Simulation summary

Task: estimate the ωB97M-V//ωB97X-D3(BJ) result for the gas-phase dissociative electron attachment e⁻ + TiCl4(NCMe) → TiCl3(NCMe)⁻ (rearranged) + Cl (NCMe: acetonitrile) (remark: not checked against measurements).
Answer: thermochemical threshold energy at 0 K 0.69 eV

Q: What does r²SCAN-D4//ωB97X-D3(BJ) give for the gas-phase dissociative ionization e⁻ + MnCp(C2Me2)(CO) → MnCp(C2Me2)⁺ + CO + 2 e⁻ (C2Me2: 2-butyne) (remark: not checked against measurements; a ground state's spin is unsure)?
A: The thermochemical threshold energy at 0 K is 7.26 eV.

Task: estimate the ωB97M-V//ωB97X-D3(BJ) result for the gas-phase dissociative electron attachment e⁻ + BMe3(thf) → BMe2(thf) + CH3⁻ (thf: tetrahydrofuran) (remark: not checked against measurements).
Answer: thermochemical threshold energy at 0 K 4.27 eV

Task: estimate the CCSD(T)//ωB97X-D3(BJ) result for the gas-phase dissociative electron attachment e⁻ + WF4(OH) → WF4⁻ + OH (remark: not checked against measurements).
Answer: thermochemical threshold energy at 0 K 1.85 eV

Q: What does CCSD(T)//ωB97X-D3(BJ) give for the gas-phase dissociative electron attachment e⁻ + Ni(CO)3(OH2) → Ni(CO)2(OH2)⁻ (as loosely held pieces) + CO (remark: not checked against measurements; some of this molecule's thresholds have a large triples correction; spin-contaminated)?
A: The thermochemical threshold energy at 0 K is 1.00 eV.

Task: estimate the CCSD(T)//ωB97X-D3(BJ) result for the gas-phase electron–OsOCl4 collision process yielding the OsCl4⁺ fragment ion, a neutral O atom and 2 free electrons (remark: not checked against measurements; some of this molecule's thresholds have a large triples correction).
Answer: thermochemical threshold energy at 0 K 13.85 eV

Q: What does B2GP-PLYP-D3(BJ)//ωB97X-D3(BJ) give for the gas-phase dissociative ionization e⁻ + SbMe2(NHtBu) → SbMe2 + NHtBu⁺ (rearranged) + 2 e⁻ (remark: not checked against measurements)?
A: The thermochemical threshold energy at 0 K is 7.48 eV.

Q: What does r²SCAN-D4//ωB97X-D3(BJ) give for the gas-phase dissociative electron attachment e⁻ + S(NHMe)(NEtMe) → S(NEtMe)⁻ + NHMe (remark: not checked against measurements)?
A: The thermochemical threshold energy at 0 K is 0.88 eV.

Q: What does CCSD(T)//ωB97X-D3(BJ) give for the gas-phase dissociative ionization e⁻ + SnCl2(NMe3) → SnCl(NMe3)⁺ + Cl + 2 e⁻ (remark: not checked against measurements)?
A: The thermochemical threshold energy at 0 K is 10.07 eV.

Q: What does CCSD(T)//ωB97X-D3(BJ) give for the ionizing collision of an electron with a free CHF2CF2CHF2 molecule producing CHF2CFCHF2 + F⁺ + 2e (parent molecule: 1,1,2,2,3,3-hexafluoropropane)?
A: The thermochemical threshold energy at 0 K is 22.38 eV.

Task: estimate the B2GP-PLYP-D3(BJ)//ωB97X-D3(BJ) result for the gas-phase dissociative ionization e⁻ + Hf(allyl)(NMe2)3 → Hf(NMe2)3 + allyl⁺ + 2 e⁻ (remark: not checked against measurements).
Answer: thermochemical threshold energy at 0 K 11.03 eV

Task: estimate the PBE0-D3(BJ)//ωB97X-D3(BJ) result for the gas-phase ion-pair formation e⁻ + MnCp(CO)2(OH2) → MnCp(CO)2⁻ + H2O⁺ + e⁻ (remark: not checked against measurements; the double hybrid and the other functionals disagree).
Answer: thermochemical threshold energy at 0 K 11.50 eV